DFT results

O₉Sc₄V₂ (space group P-3c1, No. 165) by r2SCAN+U => basal-plane hole effective mass 31 m0
H₅LaRu (space group Immm, No. 71) by r²SCAN => hole effective mass along the a axis 2.7 m0, hole effective mass along the c axis 3.8 m0, effective hole mass parallel to b 6.8 m0
RaPu(PO4)2 (space group C2/c) by r²SCAN => effective hole mass along a direction tilted 3° from the normal to the a–b plane 17 m0, effective hole mass parallel to b 21 m0
SnF4 (space group Ccce) by r2SCAN+rVV10 => hole effective mass along the a axis 2.9 m0, hole effective mass along the c axis 6.2 m0, effective hole mass parallel to b 44 m0